Computed values

According to ωB97M-V//r2SCAN+rVV10, the reaction MoCl5 → MoCl4* + Cl* (dissociative adsorption) on bare monoclinic HfO2(-111) (surface cell area 1.31 nm²) (remark: r2SCAN+rVV10 missed its lab check on barriers; the product has a lower form) has a reverse barrier of 0.57 eV.

According to r2SCAN+rVV10, V_O near the SiO2/polar-face 4H-SiC interface (model 3) (1.9 Å into the amorphous SiO2 from interface 1, the Si face, (0001), of 4H-SiC against SiO2, total charge 0, reaction: Si-Si + H2 → Si-H + H-Si) (remark: one path at one site in one model; not checked against measurements) has a reverse barrier of 2.59 eV.

At the HSE06-D3(BJ)//r2SCAN+rVV10 with a CCSD(T) cluster correction level, the etch step (*O)SiF3 + HF(g) + NH3(g) → *OH + NH3(g) + SiF4(g) (HF breaking the last Si-O back bond, with NH3 as the proton's relay; once the site has reacted with 2 HF) on a-SiO2 (1.4 free OH nm⁻²) (at the Si atom initially coordinated to three F at 1.56, 1.57 and 1.58 Å and one O at 1.59 Å, breaking the 1.59 Å bond, 1.45 nm² supercell) (remark: r2SCAN+rVV10 missed its lab check on barriers; a barrierless path may exist; a higher saddle may lie on the way; one patch of a glass that a learned potential made; one site of one small amorphous model; the product is barely a minimum; the saddle covers only a later part of the step; the saddle covers only part of the step; the surface is metastable, as it has a lower form) shows a reverse barrier (from the adsorbed products) of 0.03 eV.

According to r2SCAN+rVV10, a Si dangling bond (backed by three Si, a centre of the Pb family) near the interface of Si(110)/SiO2 interface (0.9 Å into the Si from interface 1, total charge 0, reaction: Si• + H2S → Si-SH + H) (remark: one path at one site in one model; the bonds that change differ from those named; the released atom ends up bonded, not free; the products have a lower arrangement; not checked against measurements) has a reverse barrier of 0.55 eV.

According to HSE06-D3(BJ)//r2SCAN+rVV10, the reaction BH3(g) → BH2* + H* (dissociative adsorption) at the two atoms of one dimer (bare Si and bare Si) on Br-terminated Si(001)-(2×1) except at the reaction site (surface cell area 2.36 nm²) (remark: r2SCAN+rVV10 missed its lab check on barriers; a higher saddle may lie on the way; the saddle covers only a later part of the step; the saddle covers only part of the step) has a reverse barrier of 0.04 eV.

According to HSE06-D3(BJ)//r2SCAN+rVV10, the etch step (*N)2(*NH)SiF + HF(g) → (*N)2SiF2···*NH2 (HF adding across the Si-N back bond (to *NH)) on a-Si3N4 with coverages of 4.3 nm⁻² for F and 4.3 nm⁻² for NH (reacting Si with initial Si–F 1.59 Å and Si–N 1.69, 1.80 and 1.84 Å, 1.16 nm² supercell) (remark: r2SCAN+rVV10 missed its lab check on barriers; its edge-sharing tetrahedra may be unusually reactive; one patch of a glass that a learned potential made; one site of one small amorphous model; other bonds change too; the surface is metastable, as it has a lower form) has a reverse barrier of 4.03 eV.

At the rev-vdW-DF2//r2SCAN+rVV10 level, the reaction NH2* + HCOOH → O2CH* + NH3 (surface group's replacement) on GaN(10-10) passivated with one NH2 group per top-layer Ga and one H atom per top-layer N (0.99 nm² surface cell) (remark: not checked against measurements; a barrierless path may exist; a higher saddle may lie on the way; the saddle covers only a later part of the step; the saddle covers only part of the step) shows a reverse barrier (from the adsorbed products) of 0.58 eV.

According to HSE06-D3(BJ)//r2SCAN+rVV10, the etch step Cl(g) → Cl (on the site's own Ge), with none of the surface's bonds parted, though Ge-Ge is stretched to 3.0 Å (the first reaction of Cl• near the Ge-Si dimer bond of (*Ge)2(*SiCl)GeCl) on Si0.5Ge0.5(100)-(2×1), with one Cl on each dimer atom (at a site where one Ge atom starts bonded to Cl at 2.16, Ge at 2.44, Ge at 2.45, Si at 2.47 Å, 1.22 nm² cell) (remark: this method missed its lab check on barriers; a structure isn't fully relaxed; another bond may react more easily; its electronic state is in doubt; one random arrangement of the alloy; semilocal DFT tends to lower or remove radicals' barriers; the etchant has already bound at the start; the saddle covers only part of the step; the saddle may be that of another motion) has a reverse barrier of 0.30 eV.